Simulation summary

| Formula | Case | Method | Remark | Result |
|---|---|---|---|---|
| amorphous InGaZnO4 of low density (4.75 g/cm³) | Zn atom (bonded to 3 O and 1 H; to 4 O without the defect; 1.94 Å from the defect) at an O vacancy holding one H (charge +1; as H on metal; the missing O was bonded to 1 Ga and 2 Zn; nearest metals Ga at 1.8 Å, Zn at 2.1 Å, Zn at 2.8 Å, In at 3.1 Å and Ga at 3.7 Å) | DFT (r2SCAN) | such values missed their lab check; a learned potential made the glass | quadrupole coupling C_Q of ⁶⁷Zn 33.0 MHz; field-gradient asymmetry η 0.32 |
| amorphous indium gallium zinc oxide with an atomic ratio of In:Ga:Zn = 3:1:2 | Zn atom (bonded to 4 O; 2.30 Å from the defect) at interstitial H (charge -1; as a hydroxyl; nearest metals Zn at 2.3 Å, Zn at 2.5 Å, In at 2.8 Å, In at 2.8 Å and Zn at 2.9 Å) | HSE06 on r2SCAN geometries | such values missed their lab check; a learned potential made the glass; it may ionize in a larger cell; metals trap two of the electrons, and in HSE06 such forms are almost never as stable as charge +1 | quadrupole coupling C_Q of ⁶⁷Zn 18.1 MHz |
| amorphous oxide of Ga and Zn in the atomic ratio 1:5 | Zn atom (bonded to 4 O at 1.90 to 2.01 Å) (the lower in coupling of 2 such), no defects, quench #2 | DFT (r2SCAN) | such values missed their lab check; a learned potential made the glass | quadrupole coupling C_Q of ⁶⁷Zn -17.1 MHz; field-gradient asymmetry η 0.32 |
| amorphous oxide of In and Zn in the atomic ratio 1:5 | Zn atom (bonded to 4 O; 2.99 Å from the defect) at an O vacancy holding one H (charge -1; as H on metal; the missing O was bonded to 1 In and 3 Zn; nearest metals Zn at 1.8 Å, Zn at 2.2 Å, In at 2.3 Å, Zn at 2.5 Å and Zn at 3.1 Å) | HSE06 on r2SCAN geometries | such values missed their lab check; a learned potential made the glass; it may ionize in a larger cell; metals trap two of the electrons, and in HSE06 such forms are almost never as stable as charge +1 | quadrupole coupling C_Q of ⁶⁷Zn 25.9 MHz |
| amorphous In-Ga-Zn oxide (In:Ga:Zn = 2:2:1) | Zn atom (bonded to 4 O; 3.21 Å from the defect) at interstitial H (charge -1; as H on metal; nearest metals In at 1.7 Å, Ga at 2.5 Å, Ga at 2.6 Å, Zn at 3.2 Å and Ga at 3.3 Å) | HSE06 on r2SCAN geometries | such values missed their lab check; a learned potential made the glass; usually not the lowest form at this charge; includes a lasting rearrangement of the glass | quadrupole coupling C_Q of ⁶⁷Zn 26.3 MHz |
| amorphous indium gallium zinc oxide with an atomic ratio of In:Ga:Zn = 1:3:2 | Zn atom (bonded to 4 O; 2.23 Å from the defect) at interstitial H (charge -1; as a hydroxyl; nearest metals Zn at 2.2 Å, Ga at 2.5 Å, Ga at 2.7 Å, In at 2.8 Å and Ga at 3.0 Å) | LAK on r2SCAN geometries | such values missed their lab check; a learned potential made the glass; it may ionize in a larger cell; metals trap two of the electrons, and in HSE06 such forms are almost never as stable as charge +1; includes a lasting rearrangement of the glass | quadrupole coupling C_Q of ⁶⁷Zn 29.2 MHz |
| amorphous oxide of In and Zn in the atomic ratio 1:3 | Zn atom (neighbours O at 1.93, 1.98 and 2.00 Å; H at 1.69 Å; nearest metal Zn at 2.83 Å; 1.69 Å from the defect) at an O vacancy holding one H (charge +1; as H on metal; the missing O was bonded to 1 In and 3 Zn; nearest metals Zn at 1.9 Å, Zn at 2.0 Å, In at 2.3 Å, Zn at 2.4 Å and Zn at 3.1 Å) | LAK on r2SCAN geometries | such values missed their lab check; a learned potential made the glass | quadrupole coupling C_Q of ⁶⁷Zn 9.5 MHz; field-gradient asymmetry η 0.43 |
| amorphous indium gallium zinc oxide with an atomic ratio of In:Ga:Zn = 2:1:1 | Zn atom (bonded to 4 O; 3.88 Å from the defect) at an O vacancy holding one H (charge -1; as H on metal; the missing O was bonded to 2 In and 1 Ga; nearest metals Ga at 1.5 Å, In at 1.7 Å, In at 2.3 Å, Ga at 3.8 Å and In at 3.9 Å) | LAK on r2SCAN geometries | such values missed their lab check; a learned potential made the glass; metals trap two of the electrons, and in HSE06 such forms are almost never as stable as charge +1 | quadrupole coupling C_Q of ⁶⁷Zn 15.3 MHz |
| amorphous indium gallium zinc oxide with an atomic ratio of In:Ga:Zn = 1:1:4 | Zn atom (bonded to 4 O at 1.90 to 2.10 Å) (the lower in coupling of 2 such), no defects, quench #2 | r2SCAN with semicore states | such values missed their lab check; a learned potential made the glass; the sign means little, as η is near 1 | quadrupole coupling C_Q of ⁶⁷Zn -23.4 MHz |
| amorphous indium gallium zinc oxide with an atomic ratio of In:Ga:Zn = 4:2:3 | Zn atom (bonded to 5 O; to 4 O without the defect; 3.52 Å from the defect) at an O vacancy (charge +2; the missing O was bonded to 2 In, 1 Ga and 1 Zn; nearest metals Zn at 1.8 Å, Ga at 2.5 Å, In at 2.6 Å, In at 2.7 Å and Zn at 3.5 Å) | HSE06 on r2SCAN geometries | such values missed their lab check; a learned potential made the glass; the structure isn't a minimum in HSE06 | quadrupole coupling C_Q of ⁶⁷Zn 5.1 MHz |
| amorphous indium gallium zinc oxide with an atomic ratio of In:Ga:Zn = 1:3:6 | Zn atom (bonded to 4 O at 1.93 to 2.11 Å), no defects, quench #3 | LAK on r2SCAN geometries | such values missed their lab check; a learned potential made the glass | quadrupole coupling C_Q of ⁶⁷Zn 21.8 MHz |
| amorphous In-Zn oxide (In:Zn = 1:1) | Zn atom (bonded to 4 O; 1.72 Å from the defect) at an O vacancy (charge 0; the missing O was bonded to 1 In and 3 Zn; nearest metals Zn at 1.5 Å, Zn at 1.7 Å, Zn at 1.7 Å, Zn at 2.7 Å and In at 3.0 Å) | LAK on r2SCAN geometries | such values missed their lab check; a learned potential made the glass; it may ionize in a larger cell; includes a lasting rearrangement of the glass | quadrupole coupling C_Q of ⁶⁷Zn 31.0 MHz |
| amorphous indium gallium zinc oxide with an atomic ratio of In:Ga:Zn = 5:1:6 | Zn atom (bonded to 5 O; to 4 O without the defect; 3.63 Å from the defect) at an O vacancy holding one H (charge -1; as H on metal; the missing O was bonded to 2 In and 2 Zn; nearest metals In at 1.6 Å, In at 1.9 Å, In at 2.5 Å, Zn at 2.5 Å and Zn at 2.8 Å) | HSE06 on r2SCAN geometries | such values missed their lab check; a learned potential made the glass; it may ionize in a larger cell; metals trap two of the electrons, and in HSE06 such forms are almost never as stable as charge +1; includes a lasting rearrangement of the glass; the sign means little, as η is near 1 | quadrupole coupling C_Q of ⁶⁷Zn -13.5 MHz |
| amorphous indium gallium zinc oxide with an atomic ratio of In:Ga:Zn = 4:1:1 | Zn atom (neighbours O at 1.91, 2.02, 2.16 and 2.16 Å; H at 1.73 Å; nearest metal In at 2.98 Å; 1.73 Å from the defect) at an O vacancy holding one H (charge -1; as H on metal; the missing O was bonded to 2 In, 1 Ga and 1 Zn; nearest metals Zn at 1.8 Å, In at 1.8 Å, Zn at 2.5 Å, In at 2.7 Å and In at 3.5 Å) | LAK on r2SCAN geometries | such values missed their lab check; a learned potential made the glass; it may ionize in a larger cell; metals trap two of the electrons, and in HSE06 such forms are almost never as stable as charge +1; the sign means little, as η is near 1 | quadrupole coupling C_Q of ⁶⁷Zn 19.6 MHz; field-gradient asymmetry η 0.88 |